{"compound": "WSr₄N₄Cl₂", "space_group": "P2₁/m", "method": "r²SCAN", "mean Bader basin volume (Sr) [Å³]": 18.9, "mean Bader basin volume (W) [Å³]": 12.1, "mean Bader basin volume (N) [Å³]": 19.3, "mean Bader basin volume (Cl) [Å³]": 35.7}
{"compound": "Al₃AuSc₃Ge₂", "space_group": "P6̄2m", "method": "r²SCAN", "mean Bader basin volume (Sc) [Å³]": 11.8, "mean Bader basin volume (Au) [Å³]": 34.4, "mean Bader basin volume (Al) [Å³]": 10.2, "mean Bader basin volume (Ge) [Å³]": 30.1}
{"compound": "ZrTaSe4", "space_group": "P2/m", "method": "r2SCAN+rVV10", "mean Bader basin volume (Zr) [Å³]": 13.2, "mean Bader basin volume (Ta) [Å³]": 13.7, "mean Bader basin volume (Se) [Å³]": 28.7}
{"compound": "Ga₉Co₂Ca", "space_group": "P6/mmm", "method": "r²SCAN", "mean Bader basin volume (Ca) [Å³]": 15.8, "mean Bader basin volume (Co) [Å³]": 13.2, "mean Bader basin volume (Ga) [Å³]": 17.6}
{"compound": "Pd₃MgH", "space_group": "Pm3̄m", "method": "r²SCAN", "mean Bader basin volume (Mg) [Å³]": 5.6, "mean Bader basin volume (Pd) [Å³]": 18.4, "mean Bader basin volume (H) [Å³]": 2.7}
{"compound": "Cu₂MgCa₂", "space_group": "C2/c", "method": "r²SCAN", "mean Bader basin volume (Ca) [Å³]": 16.1, "mean Bader basin volume (Mg) [Å³]": 16.1, "mean Bader basin volume (Cu) [Å³]": 33.6}
{"compound": "SnPt₆Ni", "space_group": "P4/mmm", "method": "r²SCAN", "mean Bader basin volume (Ni) [Å³]": 9.9, "mean Bader basin volume (Pt) [Å³]": 16.6, "mean Bader basin volume (Sn) [Å³]": 13.4}
{"compound": "RbBe2CrF8", "space_group": "R-3", "method": "r2SCAN+U", "mean Bader basin volume (Rb) [Å³]": 27.2, "mean Bader basin volume (Be) [Å³]": 1.3, "mean Bader basin volume (Cr) [Å³]": 7.4, "mean Bader basin volume (F) [Å³]": 15.1}
{"compound": "rock-salt CdS", "space_group": "Fm-3m", "method": "r²SCAN", "mean Bader basin volume (Cd) [Å³]": 16.4, "mean Bader basin volume (S) [Å³]": 24.1}
{"compound": "Gd3(BO3)2F3", "space_group": "C2/c", "method": "r²SCAN", "mean Bader basin volume (Gd) [Å³]": 13.9, "mean Bader basin volume (B) [Å³]": 1.3, "mean Bader basin volume (O) [Å³]": 12.8, "mean Bader basin volume (F) [Å³]": 13.7}
{"compound": "Al₂Pd₇Ba₃", "space_group": "R3̄m", "method": "r²SCAN", "mean Bader basin volume (Ba) [Å³]": 24.2, "mean Bader basin volume (Pd) [Å³]": 22.9, "mean Bader basin volume (Al) [Å³]": 7.6}
{"compound": "KTlHg2Cl8", "space_group": "P-1", "method": "r2SCAN+rVV10", "mean Bader basin volume (K) [Å³]": 21.6, "mean Bader basin volume (Tl) [Å³]": 18.3, "mean Bader basin volume (Hg) [Å³]": 23.2, "mean Bader basin volume (Cl) [Å³]": 31.4}